First-principles data

TASK predicts that CdAg2SiS4 (Pmn21) has a calculated min. direct gap minus Eg (TASK mGGA) of 0.00 eV. HSE06 predicts that Cd4ZnTe5 (I-4) (temperature: 300, grain: 20) has a lattice thermal cond. κ_latt ∥ c (T = 300 K, HSE06, Boltzmann eq.) of 4.89 W/mK. r2SCAN predicts that V2Nd5O12 (C2/m) has a D_calc of 6.28 g/cm^3 and a decomposition energy (negative if stable) of 25 meV/atom. r²SCAN+rVV10 gives tetragonal TlSe (I4/mcm) a D_calc of 8.32 g/cm^3, a decomposition energy (negative if stable) of -26 meV/atom and a cohesion energy of 2.90 eV/atom. As measured, TlSe (I4/mcm) has a density of 8.2 g/cm³ (tetragonal). r2SCAN predicts that SrAl9ZrO18B (P63/m) has a V/N of 9.4 A^3/atom. HSE06 predicts that Ba3As2P (P-62m) (temperature: 300) has a BTE-calculated κ_latt in the direction of easiest heat flow at 300 K (DFT-HSE06) of 2.41 W/mK, an isotopically pure mean κL at 300 K (HSE06, BTE) of 2.40 W/mK, a four-phonon scattering fraction for heat-carrying phonons at 300 K (BTE, HSE06) of 5.9 %, a κ-weighted median phonon MFP (HSE06, BTE, 300 K) of 26.8 nm, a HSE06 lattice thermal conductivity in the a direction at 300 K from the phonon BTE of 2.41 W/mK and a lattice contribution to the thermal conductivity along b at 300 K (Boltzmann transport, HSE06 hybrid functional) of 2.41 W/mK. TASK gives InCd2AgS4 (Pmn21) a calculated min. direct gap minus Eg (TASK mGGA) of 0.00 eV. r2SCAN predicts that Sn2Li2Se3 (C2/c) has a D_calc of 4.60 g/cm^3, a decomposition energy (negative if stable) of 45 meV/atom and a cohesion energy of 3.29 eV/atom. r2SCAN gives AgAlTe2 (I-42d) a high-frequency dielectric constant ε∞ (r2SCAN) of 7.58. r2SCAN gives Al4FeSm (P21/m) a shear modulus of 58 GPa and a Young's modulus of 143 GPa. r²SCAN+rVV10 predicts that Ge2Te3 (C2) has a bulk modulus B0 of 17 GPa. PBEsol predicts that Mo7Zr (113) (P4/mmm) has a surface energy γ of 3.07 J/m^2. G0W0 with spin-orbit coupling gives CsTeSe3 (P21/c) a calculated bandgap of 1.50 eV. r²SCAN+rVV10 gives BeCu2SiTe4 (I-42m) a V/N of 24.8 A^3/atom. r2SCAN gives VTiCrS4 (Cm) a bulk modulus B0 of 77 GPa. r2SCAN gives Dy2O2(SO4) (C2/c) (remark: 4f moments left out) a magnetic moment of 0.00 Bohr magnetons per atom. derived from AMSET without the carriers' screening of phonons (r²SCAN's bands fitted to HSE06's, with spin-orbit coupling), and from the phonons' Boltzmann equation (r²SCAN+rVV10) predicts that In2TeSe2 (I41md) has a peak p-type ZT at 900 K with the lattice thermal conductivity scaled from 300 K of 0.387. r2SCAN gives Ag2S3 (001) (Fdd2) a surface energy γ of 0.22 J/m^2. DD-r²SCANH with spin-orbit coupling gives Tl3TaSe4 (I-43m) a calculated bandgap of 2.67 eV. the Boltzmann equation for a metal (r²SCAN, scaled by Ziman's formula, with PBEsol's spin-orbit correction) predicts that NbTa (Cmmm) has a ρph(77 K) from Ziman's formula (r2SCAN, with any SOC correction) of 3.43 micro-ohm cm. r²SCAN+rVV10 predicts that CdHgMg2S4 (I-42m) has a calculated Eg (direct) of 2.01 eV. r2SCAN predicts that GaIn2TlTe4 (I222) has an E_f of -0.42 eV/atom. r²SCAN+rVV10, with independent particles predicts that Bi2Rh3La2 (I213) has a film extinction coefficient at 365 nm of 2.37 and a thin-film refractive index (n) at λ = 365 nm of 2.87. r2SCAN predicts that ZnCa3 (Cmcm) (remark: the magnetic order is undecided) has a magnetic moment of 0.07 Bohr magnetons per atom. r2SCAN gives GaSiO3 (P-31m) a ν of the most intense IR absorption of 624 1/cm, an integrated intensity of the strongest infrared band of 2704 km/mol per formula unit, a total IR intensity per unit volume of 74.07 km/mol per Å³, a relative contribution of the strongest band to the total infrared intensity of 64 % and a maximum zone-center phonon frequency without the nonanalytic correction of 828 1/cm. r2SCAN predicts that Ti6ON2 (P-31m) has a r2SCAN resistivity of a square wire of width 8 nm at 300 K, including any spin-orbit correction of 45.3 micro-ohm cm, a τ_Drude (300 K, r2SCAN, SOC-corrected where applicable) of 10.5 fs, an electron-phonon resistivity at 77 K in the Ziman approximation of 3.39 micro-ohm cm, a plasma frequency (r2SCAN, with any SOC correction) of 3.05 eV, a phonon-limited TCR at 300 K (r2SCAN, including any SOC correction) of 0.438 % per K and a resistivity anisotropy ρ_max/ρ_min (r2SCAN, with any spin-orbit correction) of 1.78. r2SCAN predicts that CaGe2O5 (Cmce) has an E_f of -2.19 eV/atom. Boltzmann equation in r²SCAN+rVV10 predicts that Tl2GeTe5 (P4/mbm) has a mode-averaged phonon linewidth normalized by frequency at 300 K in r2SCAN with van der Waals corrections of 9.2 %. r2SCAN predicts that Ca3Ni4Sn4 (Immm) has a mean imaginary relative permittivity ε″ due to interband transitions in the 800–2500 nm range of 31.3, a volume-normalized absorption cross-section of a small spherical particle in water, averaged over λ = 700–1350 nm of 6.9 μm² per μm³ and a volume-normalized absorption cross-section of a small spherical particle in water, averaged over λ = 400–700 nm of 21.9 μm² per μm³. PBEsol+DMFT at 600 K with no U on the anions predicts that Mn4Y8Ba5O21 (I4/m) has a photon energy at which an insulator's DMFT absorption coefficient reaches 5 μm⁻¹ of 3.6 eV, a DMFT absorption coefficient at 633 nm of 0.0 per μm, a R(633 nm) from DMFT of 14 %, an energy gap of the paramagnetic state in the DFT+DMFT calculation of optical properties of 2.1 eV and a DMFT solar absorptance of an insulating film 200 nm thick of 5 %. r²SCAN+rVV10 predicts that the (001) surface of D023-ZrGa3 (I4/mmm) has a surface energy γ of 1.51 J/m^2. r2SCAN predicts that Ga2MgSiN4 (Pmn21) has an E_f of -1.00 eV/atom.